Computed values

Task: estimate the SevenNet-0 (machine-learned potential) result for AlLa2O6Y [P4/mmm] (remark: without LO-TO splitting).
Answer: highest optical phonon frequency at Γ 818 1/cm

Q: What does DFT (PBEsol) give for Ag3Au5 [I4/mmm] (biaxially strained by +2% in the (110) plane, cell otherwise fixed)?
A: The average distance from each atom to its closest neighbor is 2.893 Å, the shortest Au–neighbor distance in the first coordination shell is 2.893 Å and the largest Au–ligand distance in the first coordination shell is 2.939 Å.